DFT results

formula  symmetry  system  theory  remark  substitution energy E_sub [eV]
Ga2SrH2  P-3m1  Zr replacing Sr, 1 of 8 replaced  GGA-PBE  -  2.61
IrS2  Pa-3  Nb substituting for Ir, 1 in 8  GGA-PBE  -  -1.82
sodium bismuth tetrafluoride (NaBiF4)  R-3m  Zn replacing Bi, 1 of 4 replaced  BLYP  doubtful: it includes the strain energy of another functional's geometry  2.42
PdPtTe2Se2  Pm  P replacing Te (next to 2 Pd and 1 Pt), 1 of 8 replaced  MACE-MPA-0 (machine-learned potential)  -  0.61
ordered Ge0.6Si0.4  Cm  Sn replacing Ge (site 6 of 6), 1 of 18 replaced  GGA-PBE  doubtful: it includes the strain energy of another functional's geometry  0.41
GeSi7  P-4m2  P substituting for Si (site 4 of 4), under -3% of biaxial strain in the (001) plane, 1 in 28  GGA-PBE  -  0.15
PdCo3Si4  R3  Ru replacing Co, 1 of 12 replaced  r²SCAN  doubtful: it includes the strain energy of another functional's geometry  -0.62
SnGe4SiN8  C2/m  Ga replacing Ge (4-fold site), 1 of 8 replaced  WC  doubtful: it includes the strain energy of another functional's geometry  0.66